First-principles data

Q: What does PBEsol give for a sheet of AlGaTe2?
A: The conduction band minimum below the vacuum level is 3.6 eV.

Task: estimate the PBEsol result for the (010) facet of hafnium oxide (HfO₂) (Pca2₁, No. 29) (5.0 Å film).
Answer: conduction band minimum below the vacuum level 3.7 eV
In experiments on HfO2 (phase not stated), the electron affinity is 2.5 eV.